Simulation summary

- Mg2MnHgTe4 [P3m1], on the lattice of Mg2CdHgTe4: SevenNet-0+D3(BJ) (machine-learned potential) lowest optical phonon at the zone centre (negative if imaginary) 17.92 cm⁻¹
- CaHgO₂ [P6₃/mmc, #194]: PET-OMAD-S (machine-learned potential) volume 17 Å³ per atom
- In2Se [P-3m1], -0.5% biaxial strain in the (11-20) plane: TM density of states within about 0.2 eV of the Fermi level 0.327 states/eV per atom, mean Fermi velocity 9.557 10⁵ m/s
- SrHgCu₂As₂ [P-3m1, #164]: PET-OMat-S (machine-learned potential) formation energy -0.3 eV per atom
- SrMgO₄ [C2, #5]: DFT (PBEsol) (remark: without LO-TO splitting) highest zone-center phonon 866 cm⁻¹
- ZrTaRu [I4mm, #107]: DFT (PBEsol) lowest optical phonon at the zone centre (negative if imaginary) 148.8 cm⁻¹, resistivity from phonons at 300 K (in the basal plane) 7.040 μΩ cm, resistivity from phonons at 300 K (along c) 15.13 μΩ cm, electron-phonon coupling constant λ 0.180, electrons' mean free path at 300 K 17.75 nm
- BeHg₂ZnTe₄ [R3m, #160]: DFT (PBEsol) formation energy -0.2 eV per atom
- TiTaMnRu [Cmm2, #35]: DFT (PBEsol) density of states within about 0.4 eV of the Fermi level 0.325 states/eV per atom, highest zone-centre vibration of the computed cell 333.4 cm⁻¹